DFT results

Au₃CoIn₂ (P3m1, #156); PET-OMat-S (machine-learned potential); formation energy: 0.10 eV per atom
Zr₃TiSe₈ (Cmmm, #65), +3% uniaxial deformation along [010]; HSE06 hybrid DFT; calculated band gap: 0.55 eV